{"formula": "B6 Lu1 Mn1 Zr1", "sg": "P6mm", "xc": "r2SCAN meta-GGA", "elastic shear modulus [GPa]": 195, "Young's modulus of elasticity [GPa]": 442}
{"formula": "perovskite CaNbO3", "xc": "DFT (PBEsol)", "elastic shear modulus [GPa]": 79, "Young's modulus of elasticity [GPa]": 205}
{"formula": "PdTe2", "sg": "Pa-3", "xc": "r2SCAN meta-GGA", "elastic shear modulus [GPa]": 25, "Young's modulus of elasticity [GPa]": 67}
{"formula": "SrCu2O2", "sg": "I41/amd", "xc": "r²SCAN+rVV10", "elastic shear modulus [GPa]": 30, "Young's modulus of elasticity [GPa]": 82}